3.9 HBr nm⁻² on initially bare Si(111) with the (2×2) adatom–rest-atom reconstruction, 1.53 nm² cell | r2SCAN+rVV10 (remark: a rebuilt layer, which a real surface needn't reach; from a provisional projection) | mean Br-Si ICOHP (added Br bonded to 1 Si) -6.09 eV | mean Br-Si bond order ICOBI (added Br bonded to 1 Si) 0.90